Within optPBE-vdW, hexagonal Ti3Ru2Mg3 in P-62m is found to have a formation energy of -0.2 eV/atom.
Within SCAN, rhombohedral Cu5Sn in R32 (remark: doubtful: it includes the strain energy of another functional's geometry) is found to have a formation energy of 0.0 eV/atom.